First-principles data

Calculations on CuGa (R-3m, #166) with r²SCAN+rVV10 yield a ΔHf of 0.00 eV per atom.